Simulation summary

With MACE-MPA-0 (machine-learned potential), we obtain for Al6AsGa2N6P (space group #8) (under uniaxial strain of +3% in the [100] direction) an energy relative to the unstrained cell of 6.326 meV/atom and a uniaxial stress, positive in tension of 5.233 GPa.
With MACE-MPA-0 (machine-learned potential), we obtain for RbTe (space group Pbam) (+1.6% uniaxial strain along [100]) an energy relative to the unstrained cell of 0.381 meV/atom and a uniaxial stress, positive in tension of 0.177 GPa.
With r2SCAN, we obtain for hafnium dioxide (HfO2) (space group #60) (under uniaxial strain of -0.75% in the [001] direction) an energy relative to the unstrained cell of 0.547 meV/atom and a uniaxial stress, positive in tension of -1.753 GPa.
Calculations on AgCs3K2Sb2 (space group #166) (-1.2% isotropic strain within the (10-10) plane) with PBEsol yield an energy relative to the unstrained cell of 1.334 meV/atom and a mean in-plane stress, positive in tension of -0.435 GPa.
With PBEsol, we obtain for paratellurite (tellurium dioxide) (under uniaxial strain of -2% in the [001] direction) an energy relative to the unstrained cell of 2.523 meV/atom and a uniaxial stress, positive in tension of -2.773 GPa.
With MACE-MPA-0 (machine-learned potential), we obtain for AgAu7CuSn3 (space group #44) (under uniaxial strain of +2.4% in the [010] direction) an energy relative to the unstrained cell of 0.940 meV/atom and a uniaxial stress, positive in tension of 0.675 GPa.
With r2SCAN, we obtain for Al2BIn2P5 (space group #8) (+2.4% isotropic strain within the (010) plane) an energy relative to the unstrained cell of 13.75 meV/atom and a mean in-plane stress, positive in tension of 4.475 GPa.
With PET-OMAD-S+D3(BJ) (machine-learned potential), we obtain for Ga2InSe2Te (space group #156) (+2% isotropic strain within the (0001) plane) an energy relative to the unstrained cell of 5.767 meV/atom and a mean in-plane stress, positive in tension of 1.713 GPa.
With PBEsol, we obtain for HgCd3Se2Te2 (space group R3m) (-3% biaxial strain in the (10-10) plane) an energy relative to the unstrained cell of 11.43 meV/atom and a mean in-plane stress, positive in tension of -1.922 GPa.
Calculations on MgLa2Cu3Al4 (space group P-4m2) (-1.2% biaxial strain in the (100) plane) with PET-OMat-S (machine-learned potential) yield an energy relative to the unstrained cell of 1.984 meV/atom and a mean in-plane stress, positive in tension of -1.392 GPa.
Calculations on B2Ca2O7Si (space group #113) (under uniaxial strain of +2% in the [100] direction) with PET-OMAD-S (machine-learned potential) yield an energy relative to the unstrained cell of 3.028 meV/atom and a uniaxial stress, positive in tension of 4.795 GPa.
With rMS-RPBEl, we obtain for As3GaIn3P (space group #156) (+0.75% isotropic strain within the (0001) plane) an energy relative to the unstrained cell of 1.205 meV/atom and a mean in-plane stress, positive in tension of 0.914 GPa.
Calculations on Co3FeSc2 (space group #166) (-0.8% isotropic strain within the (0001) plane) with MACE-MPA-0 (machine-learned potential) yield an energy relative to the unstrained cell of 1.197 meV/atom and a mean in-plane stress, positive in tension of -1.760 GPa.
With PBEsol, we obtain for Hg3S2Se2Zn (space group #35) (under uniaxial strain of -3% in the [100] direction) an energy relative to the unstrained cell of 3.742 meV/atom and a uniaxial stress, positive in tension of -1.476 GPa.
With PBEsol, we obtain for In5AlP4As2 (space group P3m1) (+1% biaxial strain in the (11-20) plane) an energy relative to the unstrained cell of 2.002 meV/atom and a mean in-plane stress, positive in tension of 1.254 GPa.
With SevenNet-0 (machine-learned potential), we obtain for TiWMn (space group I4mm) (+2% biaxial strain in the (110) plane, other dimensions held) (remark: doubtful: it relaxed to a cell whose proportions differ from the given one's by over 8%) an energy relative to the unstrained cell of 14.68 meV/atom and a mean in-plane stress, positive in tension of 7.449 GPa.
With r2SCAN, we obtain for Cu2In2STe3 (space group #5) (under uniaxial strain of +2.4% in the [001] direction) an energy relative to the unstrained cell of 1.950 meV/atom and a uniaxial stress, positive in tension of 0.999 GPa.
With PET-MAD-S 1.6 (machine-learned potential), we obtain for barium nickelate (BaNiO3) (space group #186) (+2.25% isotropic strain within the (0001) plane) (remark: doubtful) an energy relative to the unstrained cell of 8.665 meV/atom and a mean in-plane stress, positive in tension of 4.422 GPa.
With PET-MAD-S 1.6 (machine-learned potential), we obtain for Ge2IrRhSr (space group #119) (+1% isotropic strain within the (110) plane) an energy relative to the unstrained cell of 2.164 meV/atom and a mean in-plane stress, positive in tension of 1.802 GPa.
Calculations on C6H6N4O2 (space group P-1) (+1% biaxial strain in the (100) plane) with SevenNet-0+D3(BJ) (machine-learned potential) yield an energy relative to the unstrained cell of 0.142 meV/atom and a mean in-plane stress, positive in tension of 0.290 GPa.
Calculations on rock-salt tin(II) selenide (space group #225) (+2.25% isotropic strain within the (111) plane) with AM05 yield an energy relative to the unstrained cell of 6.641 meV/atom and a mean in-plane stress, positive in tension of 1.706 GPa.
With PBEsol, we obtain for Rb3NbO4 (space group I-42m) (+4.5% biaxial strain in the (100) plane, other dimensions held) an energy relative to the unstrained cell of 17.73 meV/atom and a mean in-plane stress, positive in tension of 2.463 GPa.
Calculations on silver aluminum disulfide (AgAlS2) (space group #156) (under uniaxial strain of -0.5% in the [11-20] direction) with AM05 yield an energy relative to the unstrained cell of 0.165 meV/atom and a uniaxial stress, positive in tension of -0.541 GPa.
With SevenNet-l3i5 (machine-learned potential), we obtain for BiFeNbO6Sr (space group #146) ((0001) in-plane biaxial strain of -2.25%, no out-of-plane cell relaxation) an energy relative to the unstrained cell of 11.49 meV/atom and a mean in-plane stress, positive in tension of -6.210 GPa.
Calculations on ordered Ba0.25Sr0.75O2 (space group #69) (under uniaxial strain of -1% in the [001] direction) with vdW-DF yield an energy relative to the unstrained cell of 0.902 meV/atom and a uniaxial stress, positive in tension of -1.738 GPa.
With TM, we obtain for rutile magnesium fluoride (space group #136) (+1% isotropic strain within the (110) plane) an energy relative to the unstrained cell of 1.136 meV/atom and a mean in-plane stress, positive in tension of 2.579 GPa.
With MACE-MPA-0 (machine-learned potential), we obtain for BNi2Pd (space group #63) (-1% isotropic strain within the (001) plane) an energy relative to the unstrained cell of 1.682 meV/atom and a mean in-plane stress, positive in tension of -2.546 GPa.
Calculations on InMgRu (space group #38) (-1.2% isotropic strain within the (001) plane) with HSE06 yield an energy relative to the unstrained cell of 3.869 meV/atom and a mean in-plane stress, positive in tension of -3.112 GPa.
Calculations on rhombohedral arsenic(III) telluride (+1.5% isotropic strain within the (0001) plane) with PET-OMat-S+D3(BJ) (machine-learned potential) yield an energy relative to the unstrained cell of 2.362 meV/atom and a mean in-plane stress, positive in tension of 0.863 GPa.
Calculations on AlAu10GaSr2 (space group #115) (under uniaxial strain of -1% in the [001] direction) with PBEsol (remark: doubtful) yield an energy relative to the unstrained cell of 0.960 meV/atom.
Calculations on SrPd2In (space group Pmma) (+2% biaxial strain in the (001) plane, other dimensions held) with PET-MAD-S 1.6 (machine-learned potential) yield an energy relative to the unstrained cell of 7.468 meV/atom and a mean in-plane stress, positive in tension of 2.484 GPa.
Calculations on BeNa2P2Pb (space group #156) (-1% isotropic strain within the (0001) plane) with r2SCAN yield an energy relative to the unstrained cell of 2.010 meV/atom and a mean in-plane stress, positive in tension of -1.415 GPa.